Calculated properties

| formula | case | functional | remark | ¹¹⁵In C_Q [MHz] |
|---|---|---|---|---|
| InGaZnO₄ in the amorphous state | In atom (bonded to 5 O; 3.65 Å from the defect) at an O vacancy (charge 0; the missing O was bonded to 1 In, 1 Ga and 2 Zn; nearest metals In at 1.7 Å, Zn at 1.9 Å, Zn at 2.1 Å, Ga at 2.6 Å and In at 3.3 Å) | HSE06 on r2SCAN geometries | such values missed their lab check, which had only other elements; a learned potential made the glass | 182 |